First-principles data

Ni3InSnS2 (space group R-3m), -0.75% biaxial strain in the (0001) plane by PET-MAD-S 1.6 (machine-learned potential) => mean atomic volume 16.0 Å³ per atom